1. Cd₂LaZn₃ (P6/mmm): DFT-PBEsol volume 19.9 Å³/atom
2. Mg₂CdZnTe₂Se₂ (Pmm2): r2SCAN0 energy of mixing from Mg2CdZnTe4 and Mg2CdZnSe4 in the Pmm2 structure 21.38 meV/atom
3. YIr2B2C (I4/mmm): DFT-r2SCAN volume 12.5 Å³/atom
4. Pb₃MgS₂Se₂ (R3̄m): DFT-r2SCAN electron effective mass 0.27 m_e
5. Li₃NbSeTe₃ (R3m): DFT-HSE06 calculated band gap 0.93 eV
6. Ga₄PSb₃ (P4̄m2): DFT-PBEsol volume 26.2 Å³/atom
7. Lu2AsBi (R-3m): HISS+SOC calculated band gap 0.00 eV
8. HfZrNiGa₃ (R3m): WC density of states within about 0.4 eV of the Fermi level 0.778 states/eV per atom